DFT results

Compound; Space group; System; Theory; Result
elpasolite ScLiK2F6; Fm-3m; -; r²SCAN+rVV10; atomic volume 13.1 Å^3/atom
orthorhombic InLaBa2Se5; Cmc21; gap: HSE06, wavelength: 589, thickness: 500; an independent-particle absorption spectrum (r²SCAN, shifted to HSE06's gap); "calculated energy of the absorption threshold above the fundamental gap 0.13 eV; variation of the optical absorption onset with polarisation 0.11 eV; optical absorption coefficient α at 589 nm 1.27 per μm; maximum theoretical power conversion efficiency (PCE) of a solar absorber layer 500 nm thick 19.8 %"
(C2H3N)2(Br2); C2/m; -; r2SCAN; high-frequency dielectric constant ε_∞ (r2SCAN) 2.66
hexagonal ZnNaN; P63/mmc; -; r2SCAN; "density 4.20 g/cm^3; cohesive energy 2.55 eV per atom; Fermi-level density of states 0.005 per eV per atom"
Ti2CH2; P-3m1; -; r2SCAN; "elastic shear modulus 137 GPa; modulus of elasticity 332 GPa"
tetragonal NiRb2H2; I4/mmm; -; HSE06; calculated bandgap energy 0.78 eV
LiHfPtAl; F-43m; -; r2SCAN; net magnetic moment μ 0.00 Bohr magnetons per atom
hexagonal UHS; P63/mmc; -; PBE; calculated bandgap energy 0.00 eV
rhombohedral GeAs2Te4; R-3m; -; r²SCAN+rVV10; energy relative to competing phases 27 meV per atom
Ag5O(SO4)2; Imm2; -; r2SCAN; calculated smallest direct band-gap energy E_g,dir 0.43 eV
orthorhombic SnFe2S4; Cmmm; -; r2SCAN; formation energy -0.48 eV per atom
Tm3ScS6; R3; -; r2SCAN; density 5.07 g/cm^3
hexagonal Sn2Pd3Th3Ge; P63mc; -; r2SCAN; calculated bandgap energy 0.00 eV
orthorhombic ScTeI; Pmmn; -; r²SCAN+D3; atomic volume 33.7 Å^3/atom
orthorhombic CrTaB3; Cmcm; -; PBEsol; net magnetic moment μ 0.00 Bohr magnetons per atom
NaNi2O4; R-3m; -; r²SCAN+U; "density 4.43 g/cm^3; energy relative to competing phases 13 meV per atom"
rhombohedral HfCaN2; R-3m; -; r2SCAN; atomic volume 13.0 Å^3/atom
rhombohedral PtNiO2; R-3m; double counting: fixed, kelvin: 600; PBEsol+DMFT at 600 K with a fixed double counting; magnetic-ion contribution to the states at the poorer edge of the DMFT gap (0 if there is no gap or a wide band sets it) 0.0 %
tetragonal Na2KBN2; I4/mmm; -; r²SCAN+rVV10; "density 2.30 g/cm^3; energy relative to competing phases -37 meV per atom; cohesive energy 3.86 eV per atom"
monoclinic FeLa2LiO6; P21/c; -; PBE; "density 6.24 g/cm^3; energy relative to competing phases -66 meV per atom; cohesive energy 5.89 eV per atom"
monoclinic FeHPO4·H2O; P21; -; r²SCAN+U; net magnetic moment μ 0.00 Bohr magnetons per atom
orthorhombic NiRb2P2; Cmcm; temperature: 300, doping: 20; r2SCAN; "n-type conductivity mass at 300 K and a doping level of 10²⁰ cm⁻³ 1.29 m_e; complexity factor N_v*K* at an electron doping level of 10²⁰ cm⁻³ and T = 300 K 3.9; (S²σ)_max for electron doping along the highest-PF axis (CRTA, τ = 10 fs, T = 300 K) 41.1 μW/(cm K²); hole m*_cond at p = 10²⁰ cm⁻³ and 300 K 1.61 m_e; p-type Fermi surface complexity factor N_v*K* at 10²⁰ cm⁻³ and 300 K 4.0; peak thermoelectric power factor (PF) for holes along the most favourable axis at 300 K with a constant relaxation time of 10 fs 52.5 μW/(cm K²)"
orthorhombic BiCaK; Pnma; no spin; r2SCAN; "density 4.20 g/cm^3; cohesive energy 2.62 eV per atom"
orthorhombic ThCrI4Br2; Immm; -; r²SCAN+U; formation energy -1.18 eV per atom